We ran HSEsol on cubic Li2Pd3B [P4_332] and found that its lattice constant a is 6.715 Å. Experimentally, it has a = 6.7 Å (polycrystal, electron diffraction).